Calculated properties

Zn₃CdSeTe₃ [R3m, No. 160] by r²SCAN → atomic volume 28.6 Å^3/atom
half-Heusler BiMgCu [F4̄3m, No. 216], under an applied pressure of 3 GPa by HSE03 → calculated bandgap 0.00 eV
Pd₂Si [I4/mmm, No. 139] by r²SCAN → heat of formation -0.50 eV/atom [experiment: Pd2Si (P-62m): formation enthalpy = -240 kJ/mol (298 K)]
Ir₂FeMo [I4̄m2, No. 119] by HSE06 → min. optical phonon freq. at Γ (imag. as negative) 106.2 cm^-1
In₂Cu₄TiSc [P4/mmm, No. 123] by HSE06 → heat of formation -0.28 eV/atom
W3Ga [Pm-3n] by PBEsol (remark: without LO-TO splitting) → highest Γ-point phonon frequency 264 cm^-1
MgAl8 [I4/mmm] by LDA (remark: doubtful) → D(E) averaged from about 0.2 eV below to about 0.2 eV above EF 0.354 states/eV per atom
HfNb3Ru2 [P4/mmm] by MACE-MPA-0 (machine-learned potential) → atomic volume 17.2 Å^3/atom
CrInCaF₆ [P312, No. 149] by PBEsol → θD^el 221.6 K
Rb2LiAlF6 [Fm-3m] by HSE06 → atomic volume 13.5 Å^3/atom
TlLi₂NO₄ [I4̄2m, No. 121] by r²SCAN → electron effective mass 0.73 mₑ
ordered Sc₀.₆Ga₀.₄N [R3̄m, No. 166] by PBEsol → heat of formation -1.28 eV/atom
Ca₂SrBaI₈ [Immm, No. 71] by PBEsol → atomic volume 45.7 Å^3/atom
Al₆NiRu₅ [P4/mmm, No. 123] by LDA → D(E) averaged from about 0.4 eV below to about 0.4 eV above EF 0.671 states/eV per atom
IrCsS₂ [R3̄m, No. 166] by PET-MAD-S 1.6 (machine-learned potential) → atomic volume 22.5 Å^3/atom
Cs3AuCl2 [I4/mmm] by PBEsol+D3 (remark: without LO-TO splitting) → highest Γ-point phonon frequency 129 cm^-1
B2NP [P-4m2] by PBEsol → min. optical phonon freq. at Γ (imag. as negative) 256.1 cm^-1
ZnNi2AuN [P4/mmm] by r²SCAN → heat of formation -0.02 eV/atom
Cd5S2Se3 [R3m], +1% biaxial strain in the (0001) plane by r2SCANh → calculated bandgap 1.60 eV
InCu₄Sc [F4̄3m, No. 216] by PET-OMAD-S (machine-learned potential) → atomic volume 14.1 Å^3/atom
NiRu₂W [P4/mmm, No. 123], uniaxial strain ∥ [001]: -1% by optB86b-vdW → D(E) averaged from about 0.2 eV below to about 0.2 eV above EF 0.613 states/eV per atom, ⟨vF⟩ 4.516 10⁵ m/s, elastic strain energy 1.011 meV/atom, uniaxial stress σ (positive in tension) -2.379 GPa
In₂MgCa [Fm3̄m, No. 225] by SOGGA11 → G_Hill 10.78 GPa, VRH Young's modulus 29.13 GPa, elastic modulus C11 47.91 GPa, elastic modulus C12 25.05 GPa, elastic modulus C44 10.37 GPa, Poisson's ratio (Voigt–Reuss–Hill average) 0.351
Al₂MgO₄ spinel, +1.6% strain along [110], no Poisson relaxation by HSE06 → calculated bandgap 6.98 eV
CdLuCsBr₆ [P312, No. 149] by MACE-MPA-0 (machine-learned potential) (remark: without LO-TO splitting) → highest Γ-point phonon frequency 168 cm^-1